Crystal & Space group & System & Theory & HSE06+G0W0 offset of the lowest empty d level above the conduction band minimum [eV] \\
\hline
SrCo$_4$O$_8$ & C2/m & - & spin-polarised G0W0 from HSE06 & 0.00 \\
Ti4O5 & I4/m & - & spin-polarised G0W0 from HSE06 & 0.00 \\
Ba$_3$V$_2$O$_7$ & I4/mmm & - & spin-polarised G0W0 from HSE06 & 0.00 \\
MgV2O5 & Cmcm & - & spin-polarised G0W0 from HSE06 & 0.00 \\
Cr(BF$_4$)F & C2/c & - & spin-polarised G0W0 from HSE06 & 0.00 \\
K$_3$V$_3$O$_8$ & P-3m1 & - & spin-polarised G0W0 from HSE06 & 0.00 \\
triclinic AgMnF6 & P-1, No. 2 & - & spin-polarised G0W0 from HSE06 & 0.00 \\
Mg2VO3 & P-3m1 & - & spin-polarised G0W0 from HSE06 & 1.25 \\
Mg$_4$VO$_5$ & R-3m & start: HSE06 & spin-polarised G0W0 from HSE06 & 1.15 \\
CrTiO4 & P21/c & start: HSE06 & spin-polarised G0W0 from HSE06 & 0.00 \\
Mg$_2$FeO$_4$ & Cmmm & - & spin-polarised G0W0 from HSE06 & 0.00 \\